At the BEEF-vdW on rev-vdW-DF2 geometries level, an ordered monolayer of the carboxylic acid C12H22O2 (R-COOH → RCOO* + ½ H2, R = undec-10-enyl) on clean molybdenum (110) surface (grafting density 4.77 molecules/nm², 1 per simulation cell) (remark: this kind of calculation missed its lab check; such changes were mostly too negative; a carboxylate has bent over, and binds through its carbon too) shows a change in work function after coating (Δφ) of -0.35 eV.
At the rev-vdW-DF2 level, an ordered monolayer of the thiol C6H6S (R-SH → RS* + ½ H2, R = phenyl) on bare Rh(111) (4.02 molecules per nm², 2 per cell) (remark: this kind of calculation missed its lab check; such changes were mostly too negative; a ring has leant over, and binds through its carbons) shows a change in work function after coating (Δφ) of -1.89 eV.
At the optB88-vdW on rev-vdW-DF2 geometries level, an ordered monolayer of the carboxylic acid C5H10O2 (R-COOH → RCOO* + ½ H2, R = butyl) on bare Cu(110) (5.58 molecules per nm², 1 per cell) (remark: this kind of calculation missed its lab check; such changes were mostly too negative; noisy by about 0.05 eV; a thicker slab binds a little more weakly) shows a change in work function after coating (Δφ) of -0.15 eV.
According to optB88-vdW on rev-vdW-DF2 geometries, an ordered monolayer of the thiol C4H10S (R-SH → RS* + H*, R = butyl, H* on a surface anion) on ZrO₂(001) (monoclinic, clean surface) (grafting density 3.73 molecules/nm², 1 per simulation cell) (remark: this kind of calculation missed its lab check; such changes were mostly too negative; the surface may rebuild to a lower form) has a work function change upon coating (vacuum level shift, no band bending) of -0.44 eV.
At the r2SCAN+rVV10 on rev-vdW-DF2 geometries level, an ordered monolayer of the thiol C12H23F3S (R-SH → RS* + ½ H2, R = 12,12,12-trifluorododecyl) on clean platinum (111) surface (grafting density 4.28 molecules/nm², 2 per simulation cell) (remark: this kind of calculation missed its lab check; such changes were mostly too negative) shows a change in work function after coating (Δφ) of -0.46 eV.
According to r2SCAN+rVV10 on rev-vdW-DF2 geometries, an ordered monolayer of the thiol C10H5F17S (R-SH → RS* + H*, R = 1H,1H,2H,2H-perfluorodecyl, H* on a surface anion) on bare hexagonal La₂O₃(0001) (grafting density 3.74 molecules/nm², 2 per simulation cell) (remark: this kind of calculation missed its lab check; such changes were mostly too negative; includes a rearrangement of the surface) has a work function change upon coating (vacuum level shift, no band bending) of 1.38 eV.
At the r2SCAN+rVV10 on rev-vdW-DF2 geometries level, an ordered monolayer of the phosphonic acid C8H19O3P (R-PO(OH)2 → RPO3H* + ½ H2, R = octyl) on unmodified RuAl (110) surface (grafting density 3.19 molecules/nm², 2 per simulation cell) (remark: this kind of calculation missed its lab check; r2SCAN+rVV10's magnetism here may be an artefact; such changes were mostly too negative) shows a change in work function after coating (Δφ) of -1.41 eV.
According to optB88-vdW on rev-vdW-DF2 geometries, an ordered monolayer of C6H6O (R-OH → RO* + H*, R = phenyl, H* on a surface anion) on β-Ga₂O₃, clean (010) surface (grafting density 1.46 molecules/nm², 1 per simulation cell) (remark: this kind of calculation missed its lab check; such changes were mostly too negative; includes a rearrangement of the surface) has a work function change upon coating (vacuum level shift, no band bending) of -0.18 eV.
At the rev-vdW-DF2 level, an ordered monolayer of the carboxylic acid C11H5F17O2 (R-COOH → RCOO* + ½ H2, R = 1H,1H,2H,2H-perfluorodecyl) on bare Ir(111) (2.62 molecules per nm², 1 per cell) (remark: this kind of calculation missed its lab check; such changes were mostly too negative) shows a change in work function after coating (Δφ) of -1.03 eV.
According to BEEF-vdW on rev-vdW-DF2 geometries, an ordered monolayer of the amine C10H6F17N (R-NH2 → RNH2*, R = 1H,1H,2H,2H-perfluorodecyl) on clean cobalt (0001) surface (grafting density 3.81 molecules/nm², 2 per simulation cell) (remark: this kind of calculation missed its lab check; such changes were mostly too negative) has a change in work function after coating (Δφ) of -1.44 eV.
At the optB88-vdW on rev-vdW-DF2 geometries level, an ordered monolayer of the carboxylic acid C7H6O2 (R-COOH → RCOO* + H*, R = phenyl, H* on a surface anion) on clean rutile GeO₂(110) (grafting density 3.74 molecules/nm², 2 per simulation cell) (remark: this kind of calculation missed its lab check; sensitive to the slab's thickness; such changes were mostly too negative) shows a work function change upon coating (vacuum level shift, no band bending) of -2.82 eV.
At the r2SCAN+rVV10 on rev-vdW-DF2 geometries level, an ordered monolayer of the thiol C6H6S (R-SH → RS* + H*, R = phenyl, H* on a surface anion) on bare tetragonal SrTiO3(001), TiO2-ended (grafting density 2.2 molecules/nm², 2 per simulation cell) (remark: this kind of calculation missed its lab check; such changes were mostly too negative) shows a work function change upon coating (vacuum level shift, no band bending) of 0.51 eV.